Calculated properties

When InSbO2 (P63/mmc) is calculated with rev-vdW-DF2, the calculated band gap is 0.00 eV. When tetragonal YC2 (I4/mmm) (+2% uniaxial strain along [110]) is calculated with HSE (remark: without LO-TO splitting), the highest zone-center phonon frequency is 1723 cm-1.